Computed values

formula & system & theory & remark & Ga 1s XPS binding energy shift (initial-state approximation) referenced to the mean of all Ga sites in the defect-free film [eV] & initial-state ΔBE(Ga 1s) vs. the same atom without the defect [eV] \\
\hline
reduced-density amorphous InGaZnO$_{4}$ (ρ = 5.24 g cm⁻³) & Ga atom (bonded to 4 O; 3.82 Å from the defect) at interstitial H (charge -1; as H on metal; nearest metals Ga at 1.6 Å, Zn at 1.8 Å, Ga at 3.0 Å, Zn at 3.2 Å and Ga at 3.3 Å) & r2SCAN & not checked against measurements; a learned potential made the glass; usually not the lowest form at this charge; without the cell's charged background, about 0.2 eV higher per unit of positive charge; with the core hole its sign may differ & -0.06 & 0.19 \\